DFT results

When V_Te⁰ (next to 2 Mg, 3 Pb and 1 Sn) in triclinic MgPb₃Sn₂Te₆ (P1̄) (36-atom supercell, referenced to the pure elements) is calculated with r²SCAN+rVV10+SOC (remark: doubtful: it includes the strain energy of another functional's geometry), the defect formation energy is 2.2 eV. We ran r²SCAN+SOC on V_Sc⁰ (next to 12 Cu, 1 Pd and 3 Sc) in trigonal Sc₃PdCu₈ (P3m1) (36-atom supercell, referenced to the pure elements) (remark: doubtful: it includes the strain energy of another functional's geometry) and found that its defect formation energy is 2.4 eV. We ran HSE06 on V_Ni⁰ in cubic TaNiGa (F4̄3m) (24-atom supercell, referenced to the pure elements) (remark: doubtful: it includes the strain energy of another functional's geometry) and found that its defect formation energy is 2.9 eV. When Hf_V⁰ in monoclinic HfVO₄ (P2/c) (24-atom supercell, referenced to the pure elements) is calculated with HSE06 (remark: doubtful: it includes the strain energy of another functional's geometry), the defect formation energy is -2.6 eV.